With GGA-PBE, we obtain for AlBP2 (space group P3m1) ((0001) in-plane biaxial strain of +1%) a harmonic average of the effective mass of holes over crystal directions of 0.428 m0.
With LAK, we obtain for 27R-SiC (space group R3m) (+1% biaxial strain in the (0001) plane) a harmonic average of the effective mass of holes over crystal directions of 0.595 m0. Experiment gives SiC (6H, P63mc) a hole mass of 1 m_e (p-type, Hall measurements).
Calculations on PbZnSSe (space group Pmm2) with WC yield a harmonic average of the effective mass of holes over crystal directions of 0.584 m0.
With GGA-PBEsol, we obtain for Sn2Ge2SeTe3 (space group Cm) (-2% uniaxial strain along [001]) (remark: doubtful: the gap is so narrow that the bands may be inverted) a harmonic average of the effective mass of holes over crystal directions of 0.263 m0.
Calculations on BaPbZr2O6 (space group Pmm2) ((001) in-plane biaxial strain of +1.5%) with DFT-LDA (remark: doubtful) yield a harmonic average of the effective mass of holes over crystal directions of 1.621 m0.
Calculations on Li2TaVO6 (space group R3) (+2% uniaxial strain parallel to [0001]) with optB88-vdW yield a harmonic average of the effective mass of holes over crystal directions of 2.025 m0, an E(ε) − E(0) of 1.506 meV atom⁻¹ and an axial stress under uniaxial loading (tensile positive) of 3.719 GPa.
With GGA-PBEsol, we obtain for Ge6STe5 (space group P1) (+0.5% biaxial strain in the (001) plane) a harmonic average of the effective mass of holes over crystal directions of 0.166 m0.
Calculations on K6CdCl8 (space group Fm-3m) with GGA-PBE (remark: doubtful) yield a harmonic average of the effective mass of holes over crystal directions of 5.584 m0.
With DFT-LDA, we obtain for aluminum tantalate (AlTaO4) (space group Pbcn) (+1% equibiaxial strain in (001), other strain components zero) a harmonic average of the effective mass of holes over crystal directions of 1.425 m0.
With GGA-PBE, we obtain for Ag2PbO2 (space group C2/c) (-2% uniaxial strain along [100]) (remark: doubtful) a harmonic average of the effective mass of holes over crystal directions of 0.974 m0.
Calculations on GeSi3O8 (space group C2/m) ((100) in-plane biaxial strain of +1%) with GGA-PBE yield a harmonic average of the effective mass of holes over crystal directions of 1.299 m0, an E(ε) − E(0) of 2.524 meV atom⁻¹ and a ⟨σ∥⟩ (tension positive) of 5.114 GPa.
With GGA-PBE, we obtain for Ga7AlAs8 (space group Cm) (-1% biaxial strain in the (100) plane) a harmonic average of the effective mass of holes over crystal directions of 0.069 m0, an E(ε) − E(0) of 2.274 meV atom⁻¹ and a ⟨σ∥⟩ (tension positive) of -1.527 GPa.
With revPBE, we obtain for TlBiBr4 (space group Cmmm) a harmonic average of the effective mass of holes over crystal directions of 0.515 m0.
With GGA-PBE, we obtain for YTlSSe (space group R3m) a harmonic average of the effective mass of holes over crystal directions of 0.312 m0.
Calculations on sodium bismuth sulfide (NaBiS2) (space group R-3m) ((0001) in-plane biaxial strain of +0.8%) with r2SCAN+D3(BJ) (remark: doubtful) yield a harmonic average of the effective mass of holes over crystal directions of 0.810 m0.
With GGA-PBE, we obtain for K2TaNbO6 (space group P4/mmm) (applied [110]–[001] shear of +4.5%) (remark: doubtful) a harmonic average of the effective mass of holes over crystal directions of 1.484 m0.
With GGA-PBE, we obtain for GeBiSb3Te7 (space group P3m1) a harmonic average of the effective mass of holes over crystal directions of 0.086 m0.
With DFT-LDA, we obtain for MgPb4Se3Te2 (space group Cm) (applied [100]–[010] shear of +1.5%) a harmonic average of the effective mass of holes over crystal directions of 0.197 m0.
With rev-vdW-DF2, we obtain for NiN6H12O4 (space group C2/m) (+1.2% uniaxial strain parallel to [010]) (remark: doubtful) a harmonic average of the effective mass of holes over crystal directions of 2.943 m0.
With DFT-LDA, we obtain for zinc-blende GaAs (space group F-43m) a harmonic average of the effective mass of holes over crystal directions of 0.064 m0. Measurements on GaAs (F-43m) find a hole mass of 0.45 m_e (zincblende).
Calculations on rhombohedral BiAlO3 ((0001) in-plane biaxial strain of -2%) with GGA-PBEsol yield a harmonic average of the effective mass of holes over crystal directions of 1.799 m0 and a ⟨σ∥⟩ (tension positive) of -8.640 GPa.
With PBE+D3(BJ), we obtain for W3MoSe6Te2 (space group Pm) ((001) in-plane biaxial strain of -1.6%) (remark: doubtful) a harmonic average of the effective mass of holes over crystal directions of 1.244 m0.
With GFN1-xTB (tight binding), we obtain for HfTi3O8 (space group Cm) (remark: doubtful) a harmonic average of the effective mass of holes over crystal directions of 3.758 m0.
Calculations on sodium selenite (Na2SeO3) (space group P321) (+2.25% equibiaxial strain in (0001), other strain components zero) with DFT-LDA yield a harmonic average of the effective mass of holes over crystal directions of 7.259 m0.